Q: What does r2SCAN+rVV10 give for SeF (P1)?
A: The ΔE_hull is 33 meV atom⁻¹, the cohesive energy is 2.91 eV/atom and the crystal density is 3.98 g cm⁻³.